DFT results

With r²SCAN, we obtain for the (112̄0) surface plane of MgPtO₃ (R3c) (film 7.7 angstroms in thickness) a surface energy of 2.10 J/m2.